Computed values

r²SCAN+rVV10 predicts that orthorhombic ordered CdTe0.75Se0.25 (Pmm2, #25) has a density ρ of 5.74 g/cm³, a ΔE vs. competing phases of 8 meV per atom and an atomisation energy per atom of 2.50 eV/atom.
r2SCAN gives monoclinic Ba2Sr(BO3)2 (C2/m, #12) a density ρ of 4.93 g/cm³, a ΔE vs. competing phases of -2 meV per atom and an atomisation energy per atom of 6.26 eV/atom.
r2SCAN gives a tetragonal Sc2FeAl4Si2(001) slab (I4/mmm, #139) an E_surf of 1.02 J m⁻².
RPBE gives a cubic HfNb2Mo(110) slab (Fm-3m, #225) (slab: large) a H adsorption energy (RPBE) of -0.81 eV.
HSE06 gives a neutral oxygen vacancy defect (VO) in monoclinic ScGaO3 (C2/m, #12) a ΔM_tot per vacancy of 0.00 μ_B.
HSE06+D3 gives tetragonal Mg3BeSe4 (I-42m, #121) a heat of formation of -1.25 eV/atom.
r²SCAN+U predicts that a neutral oxygen vacancy defect (VO) in triclinic NiP4O11 (P-1, #2) has a ΔM_tot per vacancy of 0.00 μ_B.
r²SCANh predicts that ilmenite-type MgSnO3 (R-3) has a mean atomic volume of 11.2 Å³/atom.
r2SCAN gives orthorhombic MgHf2N3 (Pnma, #62) an E_surf for the lowest-energy termination of the most easily formed face of 1.54 J m⁻² and a work function of the most stable termination of the lowest-energy surface of 2.05 eV.
r2SCAN predicts that trigonal Na6TlSr18Ru5O36 (P-3, #147) has a heat of formation of -2.37 eV/atom.
In the lab, Ca3Si2O7 (P21/c) shows a formation enthalpy of -3942.6 kJ/mol (rankinite, 298 K). r²SCAN+rVV10 predicts that monoclinic Ca3Si2O7 (P21/c, #14) has a heat of formation of -3.35 eV/atom.
HSE06 predicts that monoclinic Ag2PbHgTeSe3 (Cm, #8) has a theoretical Eg of 0.00 eV.
r²SCANh gives triclinic Bi15InO24 (P1, #1) a theoretical Eg of 3.38 eV.
r2SCAN predicts that Cu6InO8 (Fm-3m) has a modulus of rigidity of 42 GPa and a Young's modulus of 115 GPa.
r2SCAN predicts that cubic Hf7NbN8 (Fm-3m, #225) has a modulus of rigidity of 163 GPa and a Young's modulus of 411 GPa.
r2SCAN gives orthorhombic YSn3 (Cmcm, #63) a total magnetic moment per atom of 0.00 μB per atom.